{"compound": "CuNiRhF6", "space_group": "P42nm", "method": "r2SCAN+U", "mean Bader basin volume (Cu) [Å³]": 10.1, "mean Bader basin volume (Ni) [Å³]": 9.1, "mean Bader basin volume (Rh) [Å³]": 13.1, "mean Bader basin volume (F) [Å³]": 12.3}
{"compound": "orthorhombic LiLa4NiO8", "space_group": "Cmmm, No. 65", "method": "r2SCAN+U", "mean Bader basin volume (Li) [Å³]": 2.6, "mean Bader basin volume (La) [Å³]": 17.6, "mean Bader basin volume (Ni) [Å³]": 7.2, "mean Bader basin volume (O) [Å³]": 12.7}
{"compound": "orthorhombic MnTaV2O8", "space_group": "Cmmm, No. 65", "method": "r2SCAN+U", "mean Bader basin volume (Mn) [Å³]": 7.9, "mean Bader basin volume (Ta) [Å³]": 8.8, "mean Bader basin volume (V) [Å³]": 6.9, "mean Bader basin volume (O) [Å³]": 11.8}
{"compound": "Ti6GaC", "space_group": "R-3", "method": "r²SCAN", "mean Bader basin volume (Ti) [Å³]": 14.4, "mean Bader basin volume (Ga) [Å³]": 23.7, "mean Bader basin volume (C) [Å³]": 14.1}
{"compound": "monoclinic Y6Te2Se", "space_group": "C2/m, No. 12", "method": "r2SCAN+rVV10", "mean Bader basin volume (Y) [Å³]": 23.8, "mean Bader basin volume (Te) [Å³]": 39.0, "mean Bader basin volume (Se) [Å³]": 30.4}
{"compound": "CaLa2Pd9", "space_group": "R-3m", "method": "r²SCAN", "mean Bader basin volume (Ca) [Å³]": 14.2, "mean Bader basin volume (La) [Å³]": 20.7, "mean Bader basin volume (Pd) [Å³]": 19.2}
{"compound": "hexagonal Ba3Pt2InO9", "space_group": "P63/mmc, No. 194", "method": "r²SCAN", "mean Bader basin volume (Ba) [Å³]": 22.8, "mean Bader basin volume (Pt) [Å³]": 11.8, "mean Bader basin volume (In) [Å³]": 10.4, "mean Bader basin volume (O) [Å³]": 12.7}
{"compound": "monoclinic Sn4PoSe3", "space_group": "Pm, No. 6", "method": "r2SCAN+rVV10", "mean Bader basin volume (Sn) [Å³]": 25.7, "mean Bader basin volume (Po) [Å³]": 37.2, "mean Bader basin volume (Se) [Å³]": 31.4}